Simulation summary

HSE06@PBE predicts that 10H-SiC (space group P3m1) (+2.4% biaxial strain in the (0001) plane) has a computed band gap of 2.78 eV. In the lab, unstrained SiC (hexagonal, c = 1.5117 nm, P63mc) shows a band gap of 2.86 eV (300 K).